DFT results

V2In2O7 (C2/m, monoclinic) / r2SCAN+U (remark: the magnetic order is undecided) / magnetic moment: 0.18 μ_B/atom
InAsTe3 (P21/m, monoclinic) / HSE06 / magnetic moment: 0.00 μ_B/atom
NaCu2O2 (Pnma) / r2SCAN+rVV10 / magnetic moment: 0.00 μ_B/atom
Sc3BiTe2 (R-3m, rhombohedral) / r2SCAN / magnetic moment: 0.00 μ_B/atom
TaNaN2 (Fd-3m, cubic) / r2SCAN+rVV10 / magnetic moment: 0.00 μ_B/atom
Ga5P3Se3 (Pmm2, orthorhombic) / r2SCAN+rVV10 / magnetic moment: 0.00 μ_B/atom
ordered Ge0.75Si0.25Te (R3m, rhombohedral) / r2SCAN+rVV10 / magnetic moment: 0.00 μ_B/atom
OsSe2 (Pa-3) / r2SCAN / magnetic moment: 0.00 μ_B/atom
Sc3Se4 (C2/m) / r2SCAN+rVV10 / magnetic moment: 0.00 μ_B/atom
Al8Fe4Lu (I4/mmm, tetragonal) / r2SCAN / magnetic moment: 0.52 μ_B/atom
Li4TeO5 (P-1, triclinic) / r2SCANh / magnetic moment: 0.00 μ_B/atom
rubidium hexafluoronickelate(IV) (Fm-3m, cubic) / r2SCAN / magnetic moment: 0.00 μ_B/atom
FeTbSi (P4/nmm, tetragonal) / r2SCAN (remark: 4f moments left out) / magnetic moment: 0.00 μ_B/atom; vs lab value: saturation moment per atom = 1.37 μB (PbFCl type)
GaInZnCu2Se5 (C2221, orthorhombic) / HSE06 / magnetic moment: 0.00 μ_B/atom
Y4ZnGa3 (Imm2) / revTPSS / magnetic moment: 0.00 μ_B/atom
Cu2SiTe2Se (Cmc21) / r2SCAN+rVV10 / magnetic moment: 0.00 μ_B/atom